Computed values

formula & space group & system & method & mean nearest-neighbor separation [Å] & slab thickness d between the centres of the outermost atoms [Å] & closest atom–atom distance [Å] \\
\hline
WTiO₄ & I4̄m2 & (100) facet, 3.9 Å film & DFT (LDA) & 1.848 & 2.913 & 1.777 \\
As2Sb2S3Te3 & C2/m & (010) surface, 8.0 Å film & DFT-PBE & 2.478 & 9.653 & 2.344 \\
CV₂ & P3̄m1 & (112̄0) facet, 5.7 Å film & DFT-PBEsol & 1.965 & 4.402 & 1.938 \\
Ba₂CuO₃ & Immm & (001) facet, 19.5 Å film & DFT-PBEsol & 2.183 & 16.77 & 1.890 \\
TiMo₂RuN₂ & Imm2 & (100) facet, 4.2 Å film & DFT-PBEsol & 2.049 & 2.618 & 2.004 \\
CoNiSi₂ & Pmc2₁ & (010) facet, 17.3 Å film & DFT-PBEsol & 2.242 & 16.29 & 2.191 \\
ordered Cd₀.₅Zn₀.₅S₀.₅Se₀.₅ & P3m1 & (112̄0) facet, 6.0 Å film & DFT-PBEsol & 2.371 & 4.628 & 2.261 \\
Cr₂TiS₄ & C2/m & (001) facet, 5.3 Å film & DFT-PBEsol & 2.313 & 2.968 & 2.230 \\